First-principles data

[r2SCAN meta-GGA] monoclinic Hf7TiC8 [C2/m, monoclinic], Nb-for-Hf substitution (Nb_Hf) (site 4 of 4), 1 of 14 replaced: lattice constant a = 11.26 Å, b-axis length = 6.498 Å, unit-cell parameter c = 5.628 Å, average distance from the dopant site to its 6 nearest neighbors = 2.266 Å, relative variation of the volume per atom = -0.755 %
[HSE06 hybrid DFT] hexagonal BaNiO3 [P6_3mc, hexagonal], Rh-for-Ni substitution (Rh_Ni), 1 of 6 replaced (remark: doubtful): theoretical largest energy gap near the Fermi level = 1.931 eV
[GGA-PBEsol] rhombohedral NaAgF2 [R-3m, rhombohedral]: elastic stiffness coefficient c33 = 156.5 GPa, elastic stiffness coefficient c44 = 1.85 GPa, Poisson's ratio (Voigt–Reuss–Hill average) = 0.402
[GAM] MoSi2-type Ti2Pd, W-for-Pd substitution (W_Pd), 1 of 9 replaced: D(E) averaged from about 0.4 eV below to about 0.4 eV above EF = 0.911 states/eV per atom
[GGA-PBEsol] tetragonal MnFe4Al3 [P4/mmm, tetragonal], (110) surface, thickness t = 9.9 Å: theoretical band-gap energy = 0.00 eV
[DFT-LDA] monoclinic Sc2Zr2O7 [C2/m, monoclinic] (remark: doubtful: it includes the strain energy of another functional's geometry): enthalpy of formation = -3.70 eV per atom
[DFT-LDA] hexagonal CoNi [P-6m2, hexagonal], (11-20) surface, thickness t = 7.4 Å: vacuum work function = 4.84 eV
[GGA-PBEsol] CaAgCuSi2, (100)-oriented film, ca. 8 Å thick, outermost silver exchanged for palladium: mean nearest-neighbor separation = 2.507 Å, thickness t measured between outermost atomic centres = 6.493 Å, nearest-neighbour distance from a substitution site to the rest of the slab = 2.338 Å
[MACE-MPA-0 (machine-learned potential)] rhombohedral Ta2Nb4MoC7 [R-3m, rhombohedral]: modulus of rigidity (Hill average) = 180.6 GPa, VRH-averaged elastic modulus E = 461.8 GPa, elastic stiffness coefficient c11 = 572.9 GPa, elastic stiffness coefficient c12 = 211.8 GPa, elastic stiffness coefficient c13 = 254.8 GPa, elastic stiffness coefficient c33 = 538.3 GPa
[r2SCAN+rVV10] Mg2Cd4Se2S3Te [Cm]: theoretical band-gap energy = 1.30 eV
[r2SCAN+SOC] monoclinic Au8Zn2Sn [C2/m, monoclinic]: D(E) averaged from about 0.4 eV below to about 0.4 eV above EF = 0.262 states/eV per atom
[v2-sregTM] ScIn4N5, (100) film, about 7 Å thick ({310} on the underlying cubic axes): vacuum work function = 4.44 eV
[RS-DDH] tetragonal Pb2SSe [P4/nmm, tetragonal], neutral vacant Se site (Va_Se), 32-atom simulation cell: theoretical E_LUMO − E_HOMO = 0.000 eV
[TM] tetragonal SrMg2PtIn [I4mm, tetragonal]: D(E) averaged from about 0.4 eV below to about 0.4 eV above EF = 0.533 states/eV per atom
[HSE12] monoclinic W2Co3Pt4 [C2/m, monoclinic]: total magnetic moment per atom = 0.69 μB per atom
[DFT-LDA] Mn5Ge, (100)-oriented film, ca. 7 Å thick, outermost manganese exchanged for iron (remark: doubtful): vacuum work function = 4.63 eV
[optB88-vdW] monoclinic Pd2Au2Cu [C2/m, monoclinic], (110) surface, thickness t = 3.5 Å: vacuum work function = 4.76 eV
[DFT-LDA] monoclinic In2TeSe [Cm, monoclinic], atomically thin sheet, number of layers: 4 (remark: doubtful): IP = 5.10 eV
[r2SCAN meta-GGA] Sc8PdCu2 [C2/m], (110) surface, 8.9 Å film: mean nearest-neighbor separation = 2.625 Å, distance between the top and bottom atomic planes of the slab = 8.377 Å, shortest nearest-neighbor distance = 2.565 Å
[r2SCAN meta-GGA] TaCuAl6 [P4/mmm], neutral Al vacancy (next to 8 Al and 4 Cu), 32-atom cell, from the pure elements: defect formation energy = -0.23 eV
[MACE-MPA-0 (machine-learned potential)] tetragonal WCo3 [I4/mmm, tetragonal], (100) surface, thickness t = 3.6 Å: surface formation energy = 2.71 J/m^2
[GGA-PBEsol] tetragonal SnPbTi2O6 [I4mm, tetragonal]: mean electronic dielectric constant ε∞ = 6.925, strong optical absorption onset E_onset at 10 μm⁻¹ = 2.524 eV, 589 nm reflectivity = 26.31 %, refractive index at 589 nm = 3.105, extinction coefficient κ (λ = 589 nm) = 0.038, refractive index at 193 nm = 2.466
[revM06] rhombohedral Al7NAs6 [R3, rhombohedral], neutral vacant Al site (Va_Al) (site 3 of 3), 42-atom simulation cell: max. atomic spin moment ms = 0.353 Bohr magnetons
[r2SCAN meta-GGA] trigonal HfZr2TiN4 [P3m1, trigonal], neutral vacant N site (Va_N) (next to 3 Hf and 3 Zr), 32-atom simulation cell: mean outward NN displacement Δr around the defect = 0.035 Å, greatest distance moved by any host atom = 0.060 Å